{"formula": "cubic potassium trifluoroferrate(II)", "sg": "Pm-3m, cubic", "xc": "PBEsol", "density [g/cm³]": 3.680, "mean distance to the nearest neighbour [Å]": 2.216, "lattice constant a [Å]": 4.093, "mean distance from the Fe site to its 6 nearest neighbours [Å]": 2.046, "experiment": "a = 4.12 Å (cubic perovskite, 298 K, X-ray powder diffraction)"}
{"formula": "gahnite (Al2ZnO4)", "xc": "PBE", "density [g/cm³]": 4.454, "mean distance to the nearest neighbour [Å]": 1.939, "lattice constant a [Å]": 8.177, "mean distance from the Al site to its 6 nearest neighbours [Å]": 1.933, "experiment": "density = 4.6 g/cm³ (gahnite, cubic spinel, mineral, specific gravity), a = 8.087 Å (spinel)"}
{"formula": "CsCl-type TiCo", "xc": "PBE", "remark": "doubtful", "density [g/cm³]": 6.696, "mean distance to the nearest neighbour [Å]": 2.582}
{"formula": "cubic Ba3CaH8", "sg": "Pm-3m, cubic", "xc": "PBE", "density [g/cm³]": 3.336, "mean distance to the nearest neighbour [Å]": 2.552, "lattice constant a [Å]": 6.118, "mean distance from the H site to its 10 nearest neighbours [Å]": 2.896}
{"formula": "rhombohedral InGa2AlSb4", "sg": "R3m, rhombohedral", "xc": "r²SCAN", "density [g/cm³]": 5.217, "mean distance to the nearest neighbour [Å]": 2.686, "lattice constant a [Å]": 4.419, "lattice constant c [Å]": 86.77, "mean distance from the Sb site to its 4 nearest neighbours [Å]": 2.709}
{"formula": "beta-trisilicon tetranitride", "case": "initialized in the P63 phase", "xc": "PBEsol", "density [g/cm³]": 3.177, "mean distance to the nearest neighbour [Å]": 1.737, "lattice constant a [Å]": 7.627, "lattice constant c [Å]": 2.911, "shortest distance from Si to another atom [Å]": 1.734, "experiment": "density = 3.1 g/cm³ (β, ceramic, hot-pressed), a = 7.608, c = 2.91 Å (β)"}
{"formula": "tetragonal SrScGaO4", "sg": "I4mm, tetragonal", "xc": "PBE", "density [g/cm³]": 4.980, "mean distance to the nearest neighbour [Å]": 1.963, "lattice constant a [Å]": 3.798, "lattice constant c [Å]": 12.31, "mean distance from the Sc site to its 9 nearest neighbours [Å]": 2.528}
{"formula": "hcp Pd", "sg": "P63/mmc", "xc": "PBEsol", "density [g/cm³]": 12.10, "mean distance to the nearest neighbour [Å]": 2.719, "lattice constant a [Å]": 2.719, "lattice constant c [Å]": 4.559, "mean distance from the Pd site to its 12 nearest neighbours [Å]": 2.744, "experiment": "Pd (cubic, Fm-3m): density = 12.02 g/cm³ (293 K)"}
{"formula": "ZrWO5", "sg": "I4mm", "xc": "PBEsol", "density [g/cm³]": 4.316, "mean distance to the nearest neighbour [Å]": 1.872, "lattice constant a [Å]": 5.300, "lattice constant c [Å]": 9.727, "mean distance from the Zr site to its 5 nearest neighbours [Å]": 2.021}
{"formula": "Heusler MnCo2Si", "sg": "Fm-3m", "xc": "PBE", "density [g/cm³]": 7.492, "mean distance to the nearest neighbour [Å]": 2.436, "lattice constant a [Å]": 5.626, "mean distance from the Si site to its 8 nearest neighbours [Å]": 2.436, "experiment": "a = 5.645 Å (Heusler)"}
{"formula": "Au6GaSi2", "sg": "P-62m", "xc": "PBEsol", "density [g/cm³]": 14.62}
{"formula": "cubic Cu3Ga", "sg": "Pm-3m, cubic", "xc": "PBEsol", "density [g/cm³]": 8.971, "mean distance to the nearest neighbour [Å]": 2.573, "lattice constant a [Å]": 3.639, "mean distance from the Cu site to its 12 nearest neighbours [Å]": 2.573}
{"formula": "tetragonal elemental silicon", "sg": "I4/mmm, tetragonal", "xc": "PBEsol", "density [g/cm³]": 3.280, "mean distance to the nearest neighbour [Å]": 2.611, "lattice constant a [Å]": 3.300, "lattice constant c [Å]": 2.611, "shortest distance from Si to another atom [Å]": 2.611, "experiment": "Si (phase not stated): density = 2.33 g/cm³ (77 K)"}
{"formula": "monoclinic AgInSTe", "sg": "Cc, monoclinic", "case": "P1 configuration, 67% heteroatomic pairs", "xc": "PBE", "density [g/cm³]": 5.339, "mean distance to the nearest neighbour [Å]": 2.612}
{"formula": "monoclinic TaNb3As2N2", "sg": "Cm, monoclinic", "xc": "PBEsol", "density [g/cm³]": 9.608, "mean distance to the nearest neighbour [Å]": 2.326, "lattice constant a [Å]": 11.31, "lattice constant b [Å]": 3.095, "lattice constant c [Å]": 6.539, "β of the conventional cell [°]": 105.8}
{"formula": "cubic dimercury difluoride", "sg": "F-43m, cubic", "xc": "r2SCAN+D3(BJ)", "density [g/cm³]": 8.518, "mean distance to the nearest neighbour [Å]": 2.405, "lattice constant a [Å]": 5.553, "shortest distance from Hg to another atom [Å]": 2.405, "experiment": "HgF (I4/mmm): density = 8.73 g/cm³ (288 K)"}